DFT results

At the r²SCAN level, diffusion of the pair of substitutional B and a vacancy on Si sites along the (101) twin boundary in MnP-type NiSi (remark: not checked against measurements) shows a segregation energy relative to the same defect in bulk NiSi (negative = favourable) of -0.05 eV. According to DD-RSH-CAM, Ar at an interstitial site (Ar_i) in monoclinic arsenic triselenide (P21/c) (remark: the carriers may be the host's own; a lower state may be missing; this method missed its lab check) has a (0/2-) defect level above the top of the valence band of 1.78 eV and a (0/2-) defect level below the bottom of the conduction band of 0.38 eV. At the r2SCAN+rVV10//rev-vdW-DF2 level, atomic I adsorbed on Al/Cu-terminated θ-CuAl2(101) (remark: the same calculation in rev-vdW-DF2 missed its lab check) shows an E_ad (negative = bound) of -3.02 eV and an E_form using HI gas and H2 gas as references of -1.92 eV. At the rev-vdW-DF2 level, an ordered monolayer of the carboxylic acid C7H6O2 (R-COOH → RCOO* + ½ H2, R = phenyl) on adsorbate-free Nb(110) surface (grafting density 5.21 molecules/nm², 2 per simulation cell) (remark: a carboxylate has bent over, and binds through its carbon too) shows an average number of bonds between adsorbate and surface, N_b of 8.5 per molecule, an average length of the bonds between the molecule's oxygen and surface niobium of 2.24 Å and an average length of the bonds between the molecule's carbon and surface niobium of 2.52 Å.